Calculations on Sn2NiAg [P-3m1] with PBE+rVV10L yield a theoretical VBM–CBM gap of 0.00 eV.

Calculations on Hf2SrBaO6 [P4/mmm] (under biaxial strain of +0.8% in the (001) plane) with HSE06@PBE yield a theoretical minimum direct band gap of 5.614 eV.

With PBE, we obtain for α-NaS (-1% strain applied along the [1-100] axis) an orientationally averaged effective hole mass (harmonic average) of 1.069 m0, a strain energy of 0.401 meV per atom and an axial stress under uniaxial loading (tensile positive) of -0.424 GPa.

Calculations on MoW3S8 [Imm2] with PBE+D3(BJ) (remark: doubtful) yield a conduction-band effective mass of 0.55 m0.

Calculations on Mn4SrO8 [R-3m] with PBEsol yield a DOS near EF (about ±0.4 eV) of 0.399 states/eV per atom, a spin polarisation near the Fermi level of -99.36 % and a highest spin moment of any atom of 2.389 μ_B.

With r2SCAN, we obtain for MnScCsF6 [Imma] a highest spin moment of any atom of 4.620 μ_B.

Calculations on Zr2HfGeO8 [C222] with PBE yield a formation enthalpy of -2.92 eV atom⁻¹.

With PBE, we obtain for Pb2SbBr [P3m1] a wavenumber of the lowest-lying optical phonon at the Brillouin zone centre (negative if imaginary) of 40.34 cm-1.

With PBE, we obtain for ZnHgTe2 [P3m1] (under biaxial strain of +0.75% in the (0001) plane) a cell length a of 4.559 Å, a c-axis length of 7.439 Å, a mass per unit volume of 6.464 g cm⁻³, an average nearest-neighbor distance ⟨dNN⟩ of 2.743 Å, a shortest center-to-vertex distance in the Te coordination polyhedron of 2.685 Å and a longest Te–neighbour distance in the first coordination sphere of 2.859 Å.

With PW91, we obtain for BiNaS2 [R-3m] (under biaxial strain of +0.8% in the (0001) plane) a conduction-band effective mass of 0.25 m0.

With LDA, we obtain for Cd8Se3Te5 [Pm] (ordering with Pm symmetry, 33% of pairs unlike) a relative energy vs. the Pm ordering with 46% heteroatomic pairs of -0.574 meV per atom.

With PET-OMat-S (machine-learned potential), we obtain for BaSrBiCl [P4/mmm] a wavenumber of the lowest-lying optical phonon at the Brillouin zone centre (negative if imaginary) of 13.73 cm-1.

With PET-MAD-S 1.6 (machine-learned potential), we obtain for TaNiAl2 [I-4m2] (+2% uniaxial strain along [110]) an atomic volume of 14.6 A^3/atom.

Calculations on InLiO [P4222] (at 4 GPa) with PBE yield a cell length a of 6.256 Å, a c-axis length of 4.929 Å, a mass per unit volume of 4.744 g cm⁻³, an average nearest-neighbor distance ⟨dNN⟩ of 1.932 Å, a shortest center-to-vertex distance in the In coordination polyhedron of 2.253 Å and a longest In–neighbour distance in the first coordination sphere of 2.253 Å.

With RPBE, we obtain for TiHfCd2O6 [R3] (under biaxial strain of +1% in the (0001) plane) a theoretical minimum direct band gap of 2.539 eV.

Calculations on AlP3N4 [Pmm2] with LDA yield a formation enthalpy of -0.06 eV atom⁻¹.

With rSCAN, we obtain for Al2RhLi [Fm-3m] (at the lattice parameters of LiRhGa2) a theoretical VBM–CBM gap of 0.00 eV.

Calculations on Ga3N2As [Imm2] (shear strain of +6.75% between the [100] and [010] directions) with r2SCAN+D3(BJ) yield a DOS near EF (about ±0.2 eV) of 0.029 states/eV per atom.

With MACE-MPA-0+D3(BJ) (machine-learned potential), we obtain for Lu4S5O [Cm] (remark: without LO-TO splitting) a maximum zone-center phonon frequency (no LO-TO splitting) of 528 cm-1.

Calculations on Ga3Al2N2Sb3 [Imm2] with PET-MAD-S 1.6 (machine-learned potential) yield an incompressibility of 75 GPa.

Calculations on SnGeSi4N8 [Pm] with GFN1-xTB (tight binding) yield a conduction-band effective mass of 0.99 m0.

Calculations on SbBN2 [Cm] with rVV10 yield an atomic volume of 13.2 A^3/atom.

With PBEsol, we obtain for VLi2Se2 [P-4m2] (shear strain of +4.5% between the [001] and [100] directions) an average nearest-neighbor distance ⟨dNN⟩ of 2.522 Å, a shortest center-to-vertex distance in the Se coordination polyhedron of 2.501 Å and a longest Se–neighbour distance in the first coordination sphere of 2.615 Å.

With PET-MAD-S 1.6+D3(BJ) (machine-learned potential), we obtain for FeGa3 [P42/mnm] (-1.5% biaxial strain in the (001) plane) a strain energy of 3.691 meV per atom and an avg. in-plane stress (+ = tension) of -2.596 GPa.

With PBE+D3(BJ), we obtain for LiSbNF [R3m] a mass per unit volume of 4.714 g cm⁻³, an average nearest-neighbor distance ⟨dNN⟩ of 2.015 Å, a cell length a of 3.200 Å, a c-axis length of 19.27 Å and a mean bond length between the Sb site and its 3 nearest neighbours of 2.141 Å.

Calculations on InAl3AsBi3 [Cm] (under biaxial strain of -2.4% in the (001) plane) with r2SCAN yield a strain energy of 9.697 meV per atom and an avg. in-plane stress (+ = tension) of -2.141 GPa.

With PET-OMAD-S (machine-learned potential), we obtain for TaNbAsP [Imm2] an atomic volume of 16.3 A^3/atom.

With TPSS, we obtain for BiGaAg3Ni3 [Pmm2] (pressurized to 2.5 GPa) a DOS near EF (about ±0.2 eV) of 0.532 states/eV per atom.

Calculations on Ge3Si [P-6m2] (+2% strain applied along the [0001] axis) with LDA yield an atomic volume of 21.5 A^3/atom.

Calculations on Hf2ZrCr2N5 [R3m] (+1.5% biaxial strain in the (0001) plane) with PBEsol yield a net spin moment of 0.47 μ_B/atom.

With MACE-MPA-0 (machine-learned potential), we obtain for Au2CaSe4 [I41/a] a wavenumber of the lowest-lying optical phonon at the Brillouin zone centre (negative if imaginary) of 45.51 cm-1.

Calculations on AgAl5Cu [P-6m2] with SevenNet-0 (machine-learned potential) yield an atomic volume of 16.0 A^3/atom.